We ran DFT (PBEsol) on the (1 0 0) surface of LaFeGe3 (space group I4mm, No. 107) (4.3 Å slab) and found that its average DOS within approximately ±0.2 eV of the Fermi level is 0.785 states/eV per atom, its spin polarisation of the electronic states near the Fermi level is -51.46 % and its highest spin magnetic moment among all atomic sites is 2.129 μB.
We ran r2SCAN meta-GGA on V5Mo4Rh (space group P4/mmm, No. 123) and found that its average DOS within approximately ±0.2 eV of the Fermi level is 0.733 states/eV per atom.
We ran DFT-LDA on the (100) surface of Ni3B (space group Cmcm) (6.8 Å film) and found that its average DOS within approximately ±0.2 eV of the Fermi level is 0.945 states/eV per atom.
We ran optB88-vdW on a (110) film of Sc5GeS4 (about 12 Å thick ({210} on the underlying cubic axes), with In for the outermost Sc) and found that its average DOS within approximately ±0.2 eV of the Fermi level is 0.240 states/eV per atom.
We ran r2SCAN meta-GGA on Pu2Ni2Sn (space group P4/mbm, No. 127) (remark: not the ground state) and found that its average DOS within approximately ±0.2 eV of the Fermi level is 1.074 states/eV per atom, its spin polarisation of the electronic states near the Fermi level is 60.24 % and its highest spin magnetic moment among all atomic sites is 4.737 μB.
When a thin (110)-oriented layer of SrCaAg2 (approximately 11 Å thick, with Ba on the outermost Ca sites) is calculated with HSE06 hybrid DFT, the average DOS within approximately ±0.2 eV of the Fermi level is 0.689 states/eV per atom.
When the (001) surface of MnPt3Cu (space group Cmcm) (3.9 Å film) is calculated with r2SCAN meta-GGA (remark: not the ground state), the average DOS within approximately ±0.2 eV of the Fermi level is 0.763 states/eV per atom, the spin polarisation of the electronic states near the Fermi level is 2.35 % and the highest spin magnetic moment among all atomic sites is 4.389 μB.
We ran DFT (PBEsol) on the (11-20) surface of AgIn3 (space group P-6m2, No. 187) (9.7 Å slab) (remark: doubtful) and found that its average DOS within approximately ±0.2 eV of the Fermi level is 0.314 states/eV per atom.
We ran HSE06 hybrid DFT on the (0 1 0) surface of Ag2CuAl4 (space group Imm2, No. 44) (9.6 Å slab) (remark: doubtful: the cell's symmetry or starting geometry may have kept it from a lower structure) and found that its average DOS within approximately ±0.2 eV of the Fermi level is 0.293 states/eV per atom.
When the (10-10) surface of Ca6AuSb2 (space group P-62m, No. 189) (14.2 Å slab) is calculated with HSE06 hybrid DFT (remark: doubtful: the k-mesh, or the interpolation on it, may be too coarse), the average DOS within approximately ±0.2 eV of the Fermi level is 0.214 states/eV per atom.
When Zr2ZnN (space group R-3m, No. 166) is calculated with r2SCAN meta-GGA, the average DOS within approximately ±0.2 eV of the Fermi level is 0.469 states/eV per atom and the mean carrier speed at the Fermi energy is 3.938 10⁵ m/s.
When La2Sb (space group P4/nmm, No. 129) is calculated with v2-sregTM, the average DOS within approximately ±0.2 eV of the Fermi level is 1.145 states/eV per atom.
When the (1 1 0) surface of Ta3W5 (space group P4/mmm, No. 123) (4.5 Å slab) is calculated with HSE06 hybrid DFT, the average DOS within approximately ±0.2 eV of the Fermi level is 1.131 states/eV per atom.
When Mo5Ir4Ni (space group P4/mmm, No. 123) is calculated with DFT (PBEsol), the average DOS within approximately ±0.2 eV of the Fermi level is 0.651 states/eV per atom, the GH is 174.6 GPa, the Young's modulus E in the Hill approximation is 443.3 GPa, the C11 is 635.4 GPa, the C12 is 93.17 GPa and the C13 is 232.9 GPa.
When the (1 0 0) surface of YbRu2Ge2 (space group I4/mmm, No. 139) (4.2 Å slab) is calculated with r2SCAN+SOC (remark: doubtful: the average over energy may be far from the value at the Fermi level itself, and can even change the other way), the average DOS within approximately ±0.2 eV of the Fermi level is 2.605 states/eV per atom.
When LaSc2Ga4 (space group Immm, No. 71) is calculated with HSE03, the average DOS within approximately ±0.2 eV of the Fermi level is 0.467 states/eV per atom.